Calculated properties

freestanding (101)-oriented Hf0.5Zr0.5O2 thin film 4 cation layers thick, cut from the ferroelectric orthorhombic Pca2_1 phase, polar axis c, Hf and Zr in alternate planes, with 1 × (OH⁻ added on the positive face and H⁺ added on the negative face) per 37 Å² cell
functional: LDA on r²SCAN+rVV10 geometries
remark: not checked against measurements; sensitive to the arrangement of H
vacuum level difference between the polar faces (positive minus negative): -0.20 eV